Simulation summary

Crystal, Symmetry, Theory, Result
monoclinic BaAu2BiAs, "P21/m, No. 11", r2SCAN+rVV10, mean Bader basin volume (Ba) 26.2 Å³; mean Bader basin volume (Au) 25.3 Å³; mean Bader basin volume (Bi) 29.3 Å³; mean Bader basin volume (As) 21.7 Å³
CoZr2S4, Cm, r²SCAN, bulk modulus 69 GPa
triclinic ZnInGaTe2Se2, "P1, No. 1", r2SCAN+rVV10, gap slope with pressure 75.4 meV/GPa; calculated gap slope with log volume -2.75 eV; calculated least direct gap slope with log volume -2.75 eV; hydrostatic bulk modulus 36.4 GPa
orthorhombic Zr3BP, "Cmcm, No. 63", r²SCAN, interband ε2 (3 eV) 14; interband ε2 (5 eV) 8.9
orthorhombic Sr2Au3, "Immm, No. 71", r²SCAN, plasma frequency 4.73 eV; rms Fermi velocity 7.29 ×10⁵ m/s; resistivity times mean free path 17.2 ×10⁻¹⁶ Ω m²; lowest plasma frequency 4.10 eV; highest plasma frequency 5.53 eV; resistivity times mean free path along best axis 12.7 ×10⁻¹⁶ Ω m²
orthorhombic HfZrGe4, "Amm2, No. 38", r²SCAN, elastic constant (C44) 75.8 GPa; elastic constant (C55) 78.5 GPa; elastic constant (C66) 106 GPa
trigonal TlVSbCl6, "P312, No. 149", r2SCAN+U+rVV10, distance to the next valence band of its spin 0.02 eV
tetragonal EuAu2Al2, "P4/nmm, No. 129", r²SCAN, mean Bader basin volume (Eu) 19.9 Å³; mean Bader basin volume (Au) 32.2 Å³; mean Bader basin volume (Al) 9.3 Å³